We ran transition-state theory on optB88-vdW//r²SCAN+rVV10 (no better than guessing on published processes) on the initial uptake of tricarbonyl(trimethylenemethane)ruthenium after the inhibitor 3-hexyne (100 Pa; a layer with a one-molecule gap in each cell wherever it stays) on bare W(110) versus amorphous SiO2 with 4.1 OH per nm² (precursor at 10 Pa) (remark: r2SCAN+rVV10 missed its lab check on sticking probabilities; first steps on ideal surfaces, not a film's selectivity; one patch of a glass that a learned potential made; the reference surface relaxed to a lower form; the slab has a lower form; this approach missed its lab check on selectivity; uptake on W(110) is rough) and found that its decadic logarithm of the uptake rate ratio r(W(110))/r(SiO₂) at 150 °C is -0.4.